Computed values

compound & space group & system & functional & calculated Eg [eV] & measured \\
\hline
InGa2AlP4 & Pm & - & HSE06@PBE & 2.19 & - \\
ZrBr4 & P2/c & - & DFT-LDA & 2.64 & - \\
YInGa2Al2P6 & Cm & -2.4% biaxial strain in the (010) plane, other dimensions held & DFT (PBE) & 1.29 & - \\
HgPbTe2 & P4/mmm & - & r2SCAN meta-GGA & 0.00 & - \\
Sc2FeO3S & P-6m2 & spins alternating (10-10) planes & DFT (PBEsol) & 0.71 & - \\
LaCo2Ge2 & I4/mmm & - & DFT-LDA & 0.00 & - \\
YScIn2N4 & Cm & +1.5% shear strain between [001] and [010] & vdW-DF-cx & 1.12 & - \\
Pd (palladium) & - & -0.5% uniaxial strain along [111] & r2SCAN meta-GGA & 0.00 & unstrained Pd (Fm-3m): band gap 0 eV (a metal, no gap) \\
HfSnTe4 & P-3m1 & - & HSEsol & 0.00 & - \\
BiPd & P63/mmc & +1.6% uniaxial strain along [1-100] & DFT (PBEsol) & 0.00 & unstrained BiPd (orthorhombic, Cmc21): band gap 0 eV (a metal, no gap) \\
Sn4GeSTe4 & R3m & +3% biaxial strain in the (11-20) plane, other dimensions held & optB88-vdW & 0.44 & - \\
rutile nickel(II) fluoride & P42/mnm & - & DFT (PBEsol) & 1.09 & band gap 9.0 eV \\
Y2ScNbO7 & Cm & +2.4% biaxial strain in the (010) plane, other dimensions held & DFT-LDA & 4.00 & - \\
CuBiF4 & R-3m & - & r2SCAN meta-GGA & 1.06 & - \\
In2AlSbAs2 & Imm2 & on the lattice of In2GaSbAs2 & HSE06 hybrid DFT & 1.01 & - \\
Hf3ZrSe8 & - & sheet & PBE0@PBE & 2.07 & - \\
Ti2CuAl & Pmmm & on the lattice of Mn2CuAl & DFT (PBE) & 0.00 & - \\
CaZnO2 & P-4m2 & - & HSE06@PBE & 3.59 & - \\
cubic lithium sulphide & - & - & GW (G0W0 from PBE) & 5.00 & - \\
Ge3Si3N8 & Pm & - & HSE06@PBE & 4.60 & - \\
InAlPAs & Pmm2 & - & HSE06@PBE & 1.79 & - \\
FeNiN & P4/mmm & +0.5% biaxial strain in the (001) plane & DFT (PBEsol) & 0.00 & - \\
Cu2CdSn & P-6m2 & - & DFT (PBEsol) & 0.00 & - \\
Pb2Sn2SeSTe2 & Pm & +1% biaxial strain in the (001) plane, other dimensions held & DFT (PBE) & 0.33 & - \\
WO2 (tungsten dioxide) & - & freestanding sheet & HSE06@PBE & 2.15 & - \\
BaSrHf2O6 & P4/mmm & +2% uniaxial strain along [010], other dimensions held & HSE06 hybrid DFT & 5.09 & - \\
Sn4Ge4Te9S3 & P1 & - & DFT-LDA & 0.26 & - \\
Na2TaNbO6 & Pm & - & HSE06@PBE & 4.03 & - \\
β-tridymite silicon dioxide & P63/mmc & -2% uniaxial strain along [1-100] & DFT (PBEsol) & 5.44 & unstrained SiO2 (amorphous, fused silica): band gap 9.0 eV (298 K) \\
NaNCO & R3m & +1.6% uniaxial strain along [0001] & DFT (PBE) & 4.42 & - \\
Ni2Ge (dinickel germanide) & P63/mmc & at 15 GPa & DFT (PBE) & 0.00 & - \\
Mg3Pb3Zn2S8 & C2/m & - & HSE06@PBE & 1.51 & - \\